Calculated properties

Task: estimate the ωB97X-D3(BJ) result for gaseous BCl(AsH3)⁻ (doublet, rearranged, anion of: (arsine)chloroboron).
Answer: net Hirshfeld charge on the B atom -0.26 e, net Hirshfeld charge on the Cl atom -0.31 e, Hirshfeld atomic spin population of boron 0.67 and Hirshfeld atomic spin population of chlorine 0.11

Task: estimate the ωB97X-D3(BJ) result for the gas-phase TS connecting the reactants WCl5 and Si(CH3)(OSiH3)3 with the products W(CH3)Cl4 and SiCl(OSiH3)3 (doublet path; second reactant: a molecular model of a methyl; surface modeled: a low-k organosilicate).
Answer: length of the breaking W–Cl bond 2.51 Å, Mayer bond order of the breaking W–Cl bond 0.52, length of the breaking Si–C bond 2.31 Å, Mayer bond order of the breaking Si–C bond 0.35, d(W–C) of the forming bond 2.19 Å and BO_Mayer(W–C) of the forming bond 0.87